With r2SCAN, we obtain for MgPdAu6 (Fmmm) an average DOS within approximately ±0.4 eV of the Fermi level of 0.312 states/eV per atom.
With LDA, we obtain for Li substituting for Mg (next to 12 Mg) in Mg7Au (Fm-3m) (1 in 56) (remark: doubtful) an average DOS within approximately ±0.4 eV of the Fermi level of 0.483 states/eV per atom.